Calculated properties

Mo2IrCo in #123, (110) face, 3.8 Å slab / HSE06 (remark: doubtful) / density of states within about 0.2 eV of the Fermi level: 0.725 states/eV per atom
Mg3Y3PtPd2 in #189, (10-10) face, 19.0 Å slab / LDA / density of states within about 0.2 eV of the Fermi level: 0.799 states/eV per atom
Ta8Ru in #139, (110) face, 13.8 Å slab / GGA-PBEsol / density of states within about 0.2 eV of the Fermi level: 1.028 states/eV per atom
Co3Ni2Si5 in #123, (110) face, 7.9 Å slab / HISS / density of states within about 0.2 eV of the Fermi level: 0.255 states/eV per atom